First-principles data

We ran r2SCAN + T-matrix and Boltzmann transport on substitutional Zr in germanium (charge-neutral defect, Zr displaced from the lattice site after relaxation) (remark: this method missed its lab check) and found that its threshold defect concentration (lowering the lattice thermal conductivity at 300 K by 10%) is 5e+18 cm⁻³ and its threshold defect concentration (lowering the lattice thermal conductivity at 300 K by 50%) is 8.6e+19 cm⁻³.
When Au on Ge's site in zinc-blende GeSi [F-43m] (ordered model, charge -1, no free-carrier scattering) is calculated with r2SCAN + T-matrix and Boltzmann transport (remark: this method missed its lab check on dopants that give free carriers; rough, as its electronic state depends on the k-points; the real, disordered material conducts heat much less well; sensitive to a small gap between the defect's levels), the threshold defect concentration (lowering the lattice thermal conductivity at 300 K by 10%) is 3.7e+17 cm⁻³ and the threshold defect concentration (lowering the lattice thermal conductivity at 300 K by 50%) is 1.1e+19 cm⁻³.
When a Ti dopant on an In site in indium arsenide (q = +1, without phonon-carrier scattering) is calculated with r2SCAN + T-matrix and Boltzmann transport (remark: this method missed its lab check on dopants that give free carriers; the defect's scattering is probably a little low; the host's gap nearly or wholly closes in this functional), the threshold defect concentration (lowering the lattice thermal conductivity at 300 K by 10%) is 1.7e+19 cm⁻³ and the threshold defect concentration (lowering the lattice thermal conductivity at 300 K by 50%) is 2.5e+20 cm⁻³.
We ran r2SCAN + T-matrix and Boltzmann transport on a Ta dopant on a Ga site in indium gallium zinc oxide [R3m, no. 160] (ordered approximant, +2 charged defect, excl. free-carrier scattering, directional avg.) (remark: this method missed its lab check on dopants that give free carriers; the defect's scattering is probably a little low; the real, disordered material conducts heat much less well) and found that its threshold defect concentration (lowering the lattice thermal conductivity at 300 K by 10%) is 4.1e+19 cm⁻³ and its threshold defect concentration (lowering the lattice thermal conductivity at 300 K by 50%) is 7e+20 cm⁻³.